Calculated properties

| compound | symmetry | case | functional | result |
|---|---|---|---|---|
| β-Ga2O3 | C2/m, No. 12 | Ga-site Ti, 0 charge state, spin-1/2, at the Ga site with 6 O neighbors at an average distance of 2.00 Å, near-Cs symmetry | HSE06 hybrid DFT | net spin on all the Ga atoms 0.02 electrons; net spin on all the O atoms 0.08 electrons; net spin on all the Ti atoms 0.90 electrons |
| hexagonal GaN | - | Ga-site Mn paired with Ga-site Sn, charge state +1, total spin 2, approximate point group C1 | DD-PBE0 on HSE06 geometries | net spin on all the Ga atoms 0.10 electrons; net spin on all the Mn atoms 3.76 electrons; net spin on all the N atoms 0.13 electrons; net spin on all the Sn atoms 0.01 electrons |